PdPtSSe$_3$ (space group No. 4), nitrogen substitutional on sulfur, 1 in 4
functional: rev-vdW-DF2
unit-cell edge length a: 5.710 Å
unit cell dimension b: 7.472 Å
cell length c: 5.767 Å
average of the 3 shortest interatomic distances from the doping site: 2.052 Å
change in cell volume per atom: -5.460 %

NiPtSi$_2$Ti$_2$ (space group No. 31), silver substitutional on platinum, 1 in 4
functional: r²SCAN
unit-cell edge length a: 3.722 Å
unit cell dimension b: 6.251 Å
cell length c: 7.223 Å
average of the 12 shortest interatomic distances from the doping site: 2.730 Å
change in cell volume per atom: 0.734 %

Br$_2$Pb, sheet
functional: r²SCAN
unit-cell edge length a: 4.442 Å
average distance from each atom to its closest neighbor: 3.057 Å
thickness d from the bottommost to the topmost atom: 3.325 Å
mean interatomic distance between lead and its 6 nearest neighbouring atoms: 3.057 Å

GeSSeSn (space group No. 31), antimony substitutional on sulfur, 25% Sb
functional: rev-vdW-DF2
unit-cell edge length a: 3.990 Å
unit cell dimension b: 11.72 Å
cell length c: 4.340 Å
average of the 3 shortest interatomic distances from the doping site: 2.942 Å
change in cell volume per atom: 5.220 %

omega-phase Zr
functional: GGA-PBE
unit-cell edge length a: 5.044 Å
cell length c: 3.149 Å
calculated density: 6.550 g/cm3
average distance from each atom to its closest neighbor: 2.991 Å
minimum atomic pair distance r$_{min}$: 2.912 Å
experiment: a = 5.036, c = 3.109 Å (ω, 298 K, metastable, retained after high pressure), density 6.59 g/cm³ (ω)

AsGa$_4$P$_3$ (space group No. 38), zinc substitutional on gallium (next to 2 As and 2 P), 1 in 16
functional: r²SCAN
unit-cell edge length a: 3.862 Å
unit cell dimension b: 7.796 Å
cell length c: 11.05 Å
average of the 4 shortest interatomic distances from the doping site: 2.384 Å
change in cell volume per atom: -0.233 %

Co$_2$NiSi$_3$Ti$_3$ (space group No. 38)
functional: GGA-PBEsol
unit-cell edge length a: 3.668 Å
unit cell dimension b: 10.32 Å
cell length c: 6.004 Å

BaNb$_2$O$_6$Pb (space group No. 123)
functional: GGA-PBEsol
unit-cell edge length a: 4.058 Å
cell length c: 8.124 Å